First-principles data

[r2SCAN on HSE06 geometries] 4H-silicon carbide in P6₃mc, no. 186, N replacing C paired with a Si vacancy (N_C–V_Si), 4H polytype, charge -2, spin 1/2, on the hexagonal site of C and the quasi-cubic site of Si, about C1 symmetry, nucleus: C with 4 Si at 1.88 to 1.90 Å, 2.92 Å from the atom with the most spin (remark: in a test radical the isotropic part was over 25% off the all-electron value): ¹³C Fermi contact term a = 20.2 MHz, anisotropic ¹³C HFC A_aniso (A∥ = A_iso + 2A_aniso) = 4.19 MHz
[PBEsol on HSE06 geometries] cubic diamond (carbon), substitutional N atom paired with H in an interstitial position (N_C–Hᵢ), charge +1, spin 1/2, about C3v symmetry, nucleus: C with 4 C at 1.51 to 1.55 Å, 4.3 Å from the atom with the most spin, mean of 3 alike: ¹³C Fermi contact term a = 5.12 MHz, anisotropic ¹³C HFC A_aniso (A∥ = A_iso + 2A_aniso) = 0.73 MHz, integrated spin magnetization in the atom's Voronoi volume = 0.005 electrons